At the scalar-relativistic PBE0 level, a free pair of neutral barium and thallium atoms (CM-frame energies, classical scattering off the repulsive wall of the lowest electronic state found) (remark: not checked against measurements) shows a transport cross-section σtr at E = 100 eV of 6.32 Å², a transport cross-section σtr at E = 300 eV of 4.05 Å², a transport cross-section σtr at E = 1000 eV of 2.36 Å² and a transport cross-section σtr at E = 3000 eV of 1.32 Å².
According to scalar-relativistic r²SCAN, an isolated pair of neutral Ba atoms (lowest electronic state found, spin-unrestricted) has a ⟨S²⟩ value at R = 2.4 Å of 2.02, a ⟨S²⟩ value at R = 2.6 Å of 2.04, a ⟨S²⟩ value at R = 2.8 Å of 2.07, a ⟨S²⟩ value at R = 3 Å of 2.23 and a ⟨S²⟩ value at R = 3.25 Å of 2.35.
At the ωB97M-V//ωB97X-D3(BJ) level, gaseous HfCl3(OSiMe3) (name: trichloro(trimethylsiloxo)hafnium) shows a cation relaxation energy (E_relaxed − E_neutral geometry) of -1.02 eV.
At the ωB97M-V//ωB97X-D3(BJ) level, the gas-phase dissociative ionization e⁻ + MoO2ClI → MoO2I + Cl⁺ + 2 e⁻ (remark: not checked against measurements) shows a minimum energy thermochemically required for the reaction at 0 K of 17.10 eV.
According to r²SCAN-D4//ωB97X-D3(BJ), the gas-phase ion-pair formation e⁻ + Mo(tBu)F5 → MoF5⁻ + tBu⁺ + e⁻ (remark: not checked against measurements) has a minimum energy thermochemically required for the reaction at 0 K of 4.99 eV.
At the r2SCAN level, an O atom (bonded to 1 In, 1 Ga and 2 Zn; 2.90 Å from the defect) at an O vacancy holding one H (charge +1; as H on metal; the missing O was bonded to 3 In and 1 Zn; nearest metals In at 2.1 Å, In at 2.3 Å, In at 2.4 Å, Zn at 2.4 Å and Zn at 3.0 Å) in amorphous form of InGaZnO4 (remark: not checked against measurements; a learned potential made the glass; without the cell's charged background, about 0.2 eV higher per unit of positive charge; with the core hole its sign may differ) shows an initial-state O 1s core-level binding energy shift relative to the O average in the defect-free film of 0.44 eV and an initial-state contribution to the O 1s binding energy shift, referenced to the same atom with no defect present of 0.23 eV.
At the LAK on r²SCAN geometries level, InGaZnO4 in the R3m structure with 25% Ca occupancy of the Zn positions (dopant density 3.1×10²¹ cm⁻³) (crystal with separate Ga and Zn layers, neutral dopants in a periodic supercell, undoped r2SCAN lattice parameters, without SOC) (remark: not checked against measurements) shows a CB group velocity divided by that of the pristine host, corrected for supercell folding and taken at the level one electron per impurity atom would reach of 1, an unfolded CB spectral weight at EF assuming 1 e⁻ per dopant of 94 %, a proportion of conduction-band wavefunction weight on Ca sites at EF assuming one electron per dopant of 0.7 % and a contribution of the replaced host atom to the conduction band before doping, at the Fermi level for one electron per dopant of 2.0 %.
According to HSE06, a Ge vacancy near the heterointerface of Si0.75Ge0.25 coherently grown on Si(001) (4.9 Å from interface 1 on the Si0.75Ge0.25 side, at a site with 1 Ge and 3 Si nearest neighbours) (remark: one site in one model) has a total spin magnetisation in charge state +2 of 0.00 μB and a d_min(Si-Ge) across the vacancy, q = +2 of 3.63 Å.
According to B2GP-PLYP-D3(BJ)//ωB97X-D3(BJ), gaseous ZrCl3(NSi2H6) (name: trichloro(disilylamido)zirconium) (remark: not checked against measurements) has an IP_vert of 10.33 eV, an adiabatic ionisation potential (AIP) of 9.57 eV, a vertical EA of 0.57 eV, an AEA of 1.26 eV and a first VDE of the corresponding monoanion of 1.94 eV.
At the HSE06 level, substitutional Ge next to substitutional N in silicon-I (charge 0, spin 1/2, about C3v symmetry, nucleus: Si with 4 Si at 2.35 to 2.36 Å, 5.86 Å from the atom with the most spin, mean of 3 alike) (remark: sensitive to the k-mesh; the isotropic part lacks core polarization) shows a ²⁹Si HFC Axx (principal value of smallest magnitude) of -16.9 MHz, a middle principal silicon-29 HFC value by magnitude of -17.5 MHz and a largest-magnitude principal component of A(²⁹Si) of -23.5 MHz.
At the HSE06 on r²SCAN geometries level, an O atom (bonded to 2 In and 1 Ga; 3.64 Å from the defect) at interstitial H (charge +1; as a hydroxyl; nearest metals Ga at 2.4 Å, In at 2.5 Å, Ga at 2.5 Å, In at 2.6 Å and In at 3.3 Å) in amorphous InGaO_x (In/Ga = 3/1) (remark: such values missed their lab check; a learned potential made the glass) shows a C_Q(¹⁷O) of 6.52 MHz.
According to HSE06 (partly with r²SCAN force constants) + T-matrix and Boltzmann transport, Al on Zn's site in wurtzite ZnO (P63mc) (charge +1, no free-carrier scattering, 1e20 defects/cm³) (remark: the same calculation in r2SCAN missed its lab check on dopants that give free carriers; the defect's scattering is probably a little low; the longest shear waves are probably too slow) has a mean phonon-defect scattering rate at 0.5 THz (force-constant perturbation only) of 0.013 ns⁻¹ and a mean phonon-defect scattering rate at 1 THz (force-constant perturbation only) of 0.17 ns⁻¹.
According to PBEsol on HSE06 geometries, Ti-site Fe in anatase titanium dioxide (charge -2, spin 2, about D2d symmetry, nucleus: Ti with 6 O at 1.87 to 2.02 Å, 3.02 Å from the atom with the most spin, mean of 4 alike) (remark: not checked against measurements) has a ⁴⁷Ti quadrupolar coupling constant of 2.55 MHz.
According to HSE06-D3(BJ), the band of the antisymmetric Si-C stretch of CH3 bonded to Si (mixed with the rock of CH3 bonded to Si; 2 modes per cell) at the reacting site after the step O-H* + SiMe3Cl → O-SiMe3* + HCl on surface-hydroxylated α-Al2O3(0001) with bridge-bonded OH at an areal density of 15.3 nm⁻² (simulation cell of 1.4 nm²) (remark: the product may have lower forms) has a mean bond length ⟨r⟩ of the stretching bonds of 1.879 Å.
According to B3LYP-D4/C-PCM with no outer waters, the aqueous [Zn(C3H5O3)(H2O)5]⁺ ion (octahedral, singlet, ligand bound by 1 carboxyl O, protonated at alcohol O; ligand, in any protonation state: L-lactate) has a Zn–O(carboxyl) bond length of 2.057 Å, a shortest Zn–O(water) distance of 2.125 Å and a maximum Zn–O(water) bond length of 2.154 Å.
According to HSE06 on r²SCAN geometries, an O atom (bonded to 1 In and 3 Zn; 2.82 Å from the defect) at an O vacancy (charge 0; the missing O was bonded to 1 In and 3 Zn; nearest metals Zn at 1.7 Å, In at 1.9 Å, Zn at 1.9 Å, Zn at 2.2 Å and Zn at 3.0 Å) in amorphous InZnO_x (In/Zn = 1/3) (remark: such values missed their lab check; a learned potential made the glass; it may ionize in a larger cell) has a C_Q(¹⁷O) of 3.19 MHz.
At the ωB97M-V/C-PCM//B3LYP-D4 level, the breaking of the Al-O bond in [Al(OH)3-OSi(OH)3]⁻ (a model cluster for aluminum silicate) by HF in aqueous solution (microsolvated by 3 extra waters, 1 mol/L etchant, metal binds the entering ligand first) (remark: this method missed its lab check; the metal has fewer neighbors than in many solids, so may react far more easily than its film; the metal may hold too few waters; ωB97M-V's barriers on metals are below measured ones; forms with a further bridge, which can be much lower, were left out) shows a maximum Gibbs energy rise from the reactants or any minimum to a later transition state at 25 °C of 66.4 kJ mol⁻¹ and a log10 of the per-bond transition state theory rate in s⁻¹ at 25 °C in 1 M etchant of 1.2.
At the PBEsol level, AlN (wurtzite), Ca content 16.7% and Zr content 16.7% of cation sites ((0001) layer biaxially strained by -3%, one Al32Ca8Zr8N48 quasirandom cell, no configurational averaging) (remark: not checked against measurements) shows an a of 3.211 Å and a c-axis lattice constant of 5.300 Å.
At the scalar-relativistic r²SCAN level, a free pair of neutral lithium and iron atoms (for the lowest-energy unrestricted determinant found) shows a Nα − Nβ at R = 1.3 Å of 3, a Nα − Nβ at R = 1.4 Å of 3, a Nα − Nβ at R = 1.5 Å of 3 and a Nα − Nβ at R = 1.6 Å of 3.
At the PBEsol level, rock-salt AlN doped with 4.17 at.% Yb (cation basis) (fully relaxed, single Al46Yb2N48 SQS) (remark: not checked against measurements) shows an a of 4.088 Å.
According to r²SCAN+rVV10, SiMe3Cl adsorbed on fluorinated rutile SnO2(110), with 4.7 terminal F and 4.7 bridging F per nm² (molecularly adsorbed at 0.78 per nm²) (remark: not checked against measurements; depends on the slab's thickness) has an adsorbate binding energy Eb (more negative = stronger binding) of -0.52 eV.
At the r²SCAN+rVV10 level, a gain peak (mostly the N-C stretch of CH3 bonded to N) in the infrared difference spectrum (after less before, reacting groups only, field normal to the surface, 20 cm-1 line width) of the step Hf(NEtMe)4 → Hf(NEtMe)3* + NEtMe* on bare α-quartz SiO2(0001), closed by siloxane bridges (simulation cell of 1.4 nm²) (remark: such values missed their lab check in r2SCAN+rVV10; the product may have lower forms) shows a harmonic frequency of 993 1/cm.
At the RPBE//rev-vdW-DF2 level, the reaction cyclo[CCH2CH2CHCHCH2CH2CH]* → cyclo[CCCH2CH2CHCHCH2CH2]* + H* on Ru(0001) (remark: not checked against measurements) shows a reaction energy with each species adsorbed separately of -0.55 eV.
According to r2SCAN, an O vacancy (charge +1; the missing O was bonded to 1 In and 3 Zn; nearest metals Zn at 1.3 Å, Zn at 1.7 Å, Zn at 2.3 Å, In at 2.6 Å and Zn at 3.3 Å) in amorphous InZnO_x (In/Zn = 1/5) (remark: not checked against measurements; a learned potential made the glass; it may ionize in a larger cell; this form is never the stable one in HSE06) has a root-mean-square width of the entire electron spin resonance spectrum arising from indium, gallium and hydrogen hyperfine interactions of 10.7 mT, a standard deviation σ of the entire In, Ga and H hyperfine pattern in ESR after removing the nucleus with the largest contribution of 4.1 mT and a fractional spin participation ratio in a supercell of approximately 150 atoms of 0.079.
According to r²SCAN+rVV10, one He atom interacting with a free-standing 1H-MoS2 monolayer containing one V_S on its top face (in its physisorption well on the upper side) has a height above the sheet's mid-plane of 3.95 Å, an in-plane offset d∥ relative to the defect center of 0.01 Å, a q_Bader(He) of -0.01 e, a smallest separation between the guest helium and any molybdenum atom of the host sheet of 4.32 Å, a smallest separation between the guest helium and any sulfur atom of the host sheet of 3.85 Å and a maximum atomic displacement in the sheet of 0.00 Å.
At the LAK on r²SCAN geometries level, an O atom (bonded to 3 In and 1 Zn; 3.61 Å from the defect) at interstitial H (charge +1; as a hydroxyl; nearest metals Zn at 2.3 Å, In at 2.6 Å, In at 2.8 Å, In at 2.9 Å and Zn at 3.2 Å) in amorphous InZnO_x (In/Zn = 1/2) (remark: such values missed their lab check; a learned potential made the glass) shows a C_Q(¹⁷O) of 2.27 MHz.
At the ωB97M-V/SMD//B3LYP-D4 level, Ge cluster model GeF3-GeH3 undergoing Ge-Ge oxidation by HO2⁻ in water (3 additional explicit water molecules, 1 M etchant, stepwise oxidation) (remark: this method missed its lab check; no saddle was found, so a constrained structure stands in for it; in ωB97M-V/SMD it lies below a neighboring minimum, so is no barrier from that side) shows a ΔG‡(TS1) vs. separated reactants (Ge–O formation, 25 °C) of 18.0 kJ mol⁻¹.
At the transition-state theory on optB88-vdW//r²SCAN+rVV10 level, the reaction HfCp(NMe2)3 → C11H22HfN3* + H* (by C-H scission; HfCp(NMe2)3 = (cyclopentadienyl)tris(dimethylamido)hafnium) at a full inhibitor layer of benzaldehyde (bound by benzaldehyde → C7H5O* + ½ H2; 2.0 per nm²) on bare (110) face of tungsten (A = 1.48 nm², P = 10 Pa) (remark: not checked against measurements; a product has no bond to the surface, and might desorb; an unconfirmed saddle; assumes that the H is carried off; with estimated vibrations) shows a lg(r_net / s⁻¹) per site, competing pathways excluded, T = 150 °C of -6.6, a lg(r_net / s⁻¹) per site, competing pathways excluded, T = 250 °C of -6.7 and a lg(r_net / s⁻¹) per site, competing pathways excluded, T = 350 °C of -6.7.
According to RPBE//r²SCAN+rVV10, the reaction O-H* + SiMe3(NMe2) → O-SiMe3* + HNMe2 (first ligand exchange) on hydroxylated monoclinic HfO2(-111), with 2.3 terminal OH, 2.3 bridging OH and 2.3 H2O per nm² (simulation cell of area 1.31 nm²) (remark: not checked against measurements; includes a rearrangement after desorption; the by-product is still bonded) has a desorption energy of the gas-phase product of -1.49 eV.
According to LAK on r²SCAN geometries, an In atom (bonded to 6 O at 2.13 to 2.43 Å) in amorphous In-Ga-Zn oxide (In:Ga:Zn = 10:1:1) (defect-free, quenched sample 2) (remark: such values missed their lab check, which had only other elements; a learned potential made the glass) has a C_Q (e²qQ/h) of ¹¹⁵In of 214 MHz.
According to RPBE, MeNH2 adsorbed on Ir(111), with a quarter layer of O in fcc hollows (2×2) (molecularly adsorbed at 0.98 per nm²) has a shortest bond from adsorbate N to surface Ir of 2.21 Å.
According to PBEsol on r²SCAN geometries, the intrinsic SF on (111) in platinum (Fm-3m, #225) (εxx = εyy = −2%, with x and y in the plane) (remark: not checked against measurements) has a fault energy per unit area of 239 mJ/m².